Simulation summary

Task: estimate the HSE06-D3(BJ)//r2SCAN+rVV10 result for the reaction O-H* + Y(MeCp)3 → O-Y(MeCp)2* + MeCpH (Y(MeCp)3 = tris(methylcyclopentadienyl)yttrium) at a full inhibitor layer of aniline (bound by aniline + OH* → C6H6N* + H2O; 4.2 per nm²) on amorphous HfO2 with 6.7 OH per nm² (1.19 nm² cell) (remark: not checked against measurements; a surface atom is drawn up, over an unknown barrier; from a constrained structure, not a true saddle; one patch of a glass that a learned potential made).
Answer: transition-state energy (relative to the separated reactants) 2.77 eV, activation barrier (from the adsorbed state) 3.69 eV and shift of the transition-state energy by the inhibitor (inhibited less uninhibited surface, each at its best site) 3.82 eV

Task: estimate the rev-vdW-DF2//r2SCAN+rVV10 result for the reaction [C6H6N]* + Hf(NMe2)4 → NMe2* + [C6H6N]Hf(NMe2)3 (Hf(NMe2)4 = tetrakis(dimethylamido)hafnium) at a full inhibitor layer of aniline (bound by aniline → C6H6N* + ½ H2; 3.9 per nm²) on clean copper (100) surface (supercell area of 1.01 nm²) (remark: not checked against measurements; a surface atom is drawn up, over an unknown barrier; an inhibitor lifts off the surface, over an unknown barrier; an unconfirmed saddle).
Answer: transition-state energy (relative to the separated reactants) 1.26 eV and activation barrier (from the adsorbed state) 1.94 eV

Q: What does rev-vdW-DF2//r2SCAN+rVV10 give for the reaction [C6H6N]* + Hf(MeCp)2Me(OMe) → Me* + [C6H6N]Hf(MeCp)2(OMe)* (Hf(MeCp)2Me(OMe) = methoxo(methyl)bis(methylcyclopentadienyl)hafnium) at a full inhibitor layer of aniline (bound by aniline → C6H6N* + ½ H2; 2.7 per nm²) on clean tungsten (110) surface (supercell area of 1.48 nm²) (remark: not checked against measurements; an unconfirmed saddle)?
A: The transition-state energy (relative to the separated reactants) is 0.58 eV and the activation barrier (from the adsorbed state) is 1.44 eV.

Task: estimate the optB88-vdW//r2SCAN+rVV10 result for the reaction O-H* + Ir(MeCp)(chd) → O-Ir(MeCp)(chd·H)* (Ir(MeCp)(chd) = (1,3-cyclohexadiene)(methylcyclopentadienyl)iridium) at a full inhibitor layer of (dimethylamino)trimethylsilane (bound by SiMe3(NMe2) + H* → SiC3H9* + C2H7N; 2.8 per nm²), less one molecule per cell, on amorphous SiO2 surface bearing 4.1 OH groups per nm² (supercell area of 1.45 nm²) (remark: not checked against measurements; one patch of a glass that a learned potential made; the slab has a lower form).
Answer: transition-state energy (relative to the separated reactants) 1.30 eV, activation barrier (from the adsorbed state) 2.24 eV, shift of the transition-state energy by the inhibitor (inhibited less uninhibited surface, each at its best site) 1.58 eV and reaction energy (from the separated reactants to the adsorbed products) 0.34 eV

Task: estimate the optB88-vdW//r2SCAN+rVV10 result for the reaction [C8H17S]* + Hf(NMe2)4 → NMe2* + [C8H17S]Hf(NMe2)3 (Hf(NMe2)4 = tetrakis(dimethylamido)hafnium) at a full inhibitor layer of 1-octanethiol (bound by OctSH → C8H17S* + ½ H2; 5.7 per nm²) on clean ruthenium (0001) surface (supercell area of 1.57 nm²) (remark: not checked against measurements; an inhibitor lifts off the surface, over an unknown barrier; from a constrained structure, not a true saddle).
Answer: transition-state energy (relative to the separated reactants) 8.02 eV and activation barrier (from the adsorbed state) 8.72 eV

Q: What does rev-vdW-DF2//r2SCAN+rVV10 give for the reaction RuO4 → RuO3* + O* at a full inhibitor layer of diethyl sulfide (bound by Et2S → C2H5S* + C2H5*; 2.2 per nm²) on clean TiN(100) (supercell area of 1.78 nm²) (remark: not checked against measurements; an unconfirmed saddle; other bonds change too)?
A: The transition-state energy (relative to the separated reactants) is -4.42 eV and the shift of the transition-state energy by the inhibitor (inhibited less uninhibited surface, each at its best site) is 1.20 eV.

Task: estimate the optB88-vdW//r2SCAN+rVV10 result for the reaction Ru(tmm)(CO)3 → Ru(tmm)(CO)2* + CO (Ru(tmm)(CO)3 = tricarbonyl(trimethylenemethane)ruthenium) at a full inhibitor layer of butylphosphonic acid (bound by BuPO3H2 → PC4H10O3* + H*; 2.8 per nm²) on Co native oxide surface model: wurtzite CoO(0001), 5.7 OH/nm², all bridging (supercell area of 1.40 nm²) (remark: not checked against measurements; this method nearly closes the oxide's gap).
Answer: transition-state energy (relative to the separated reactants) 1.38 eV, activation barrier (from the adsorbed state) 2.24 eV and shift of the transition-state energy by the inhibitor (inhibited less uninhibited surface, each at its best site) 0.75 eV

Task: estimate the optB88-vdW//r2SCAN+rVV10 result for the reaction HfCl4 → HfCl3* + Cl* at a full inhibitor layer of 3-hexyne (bound by hexyne → C6H9* + ½ H2; 3.2 per nm²) on pristine cubic TaN(100), distorted (supercell area of 1.54 nm²) (remark: not checked against measurements; from a constrained structure, not a true saddle; its electronic state is in doubt; the ideal slab's distortion is peculiar to this cell; the inhibitors move aside, over an unknown barrier).
Answer: transition-state energy (relative to the separated reactants) 1.03 eV and activation barrier (from the adsorbed state) 1.63 eV

Q: What does rev-vdW-DF2//r2SCAN+rVV10 give for the reaction [C4H9S]* + Ru(tmm)(CO)3 → [C4H9S]Ru(tmm)(CO)2* + CO (Ru(tmm)(CO)3 = tricarbonyl(trimethylenemethane)ruthenium) at a full inhibitor layer of butanethiol (bound by BuSH + OH* → C4H9S* + H2O; 4.1 per nm²), less one molecule per cell, on amorphous MoO3 with 4.1 OH per nm² (a model of molybdenum's native oxide) (1.46 nm² cell) (remark: not checked against measurements; from a constrained structure, not a true saddle; one patch of a glass that a learned potential made)?
A: The transition-state energy (relative to the separated reactants) is 1.27 eV and the activation barrier (from the adsorbed state) is 1.97 eV.

Task: estimate the rev-vdW-DF2//r2SCAN+rVV10 result for the reaction Ru(tmm)(CO)3 → C7H5O3Ru* + H* (by C-H scission; Ru(tmm)(CO)3 = tricarbonyl(trimethylenemethane)ruthenium) on bare TiC(100) (1.21 nm² cell) (remark: r2SCAN+rVV10 missed its lab check on barriers).
Answer: transition-state energy (relative to the separated reactants) 0.11 eV

Task: estimate the optB88-vdW//r2SCAN+rVV10 result for the reaction O-[C5H10F3Si]* + MoO2Cl2 → O-MoOCl2(O[C5H10F3Si])* at a full inhibitor layer of (dimethylamino)dimethyl(3,3,3-trifluoropropyl)silane (bound by SiMe2(C2H4CF3)(NMe2) + H* → SiC5H10F3* + C2H7N; 1.8 per nm²) on amorphous Al2O3 with 7.2 OH per nm² (1.11 nm² cell) (remark: not checked against measurements; one patch of a glass that a learned potential made; the slab has a lower form).
Answer: transition-state energy (relative to the separated reactants) 0.55 eV, activation barrier (from the adsorbed state) 1.11 eV and reaction energy (from the separated reactants to the adsorbed products) -0.62 eV

Task: estimate the rev-vdW-DF2//r2SCAN+rVV10 result for the reaction MoF6 → MoF4* + F* + F* at a full inhibitor layer of butanal (bound by butanal → C4H7O* + ½ H2; 5.9 per nm²) on bare Mo(110) (1.54 nm² cell) (remark: not checked against measurements; the inhibitors move aside, over an unknown barrier; the top may be a constrained point on the way into the layer).
Answer: transition-state energy (relative to the separated reactants) 0.65 eV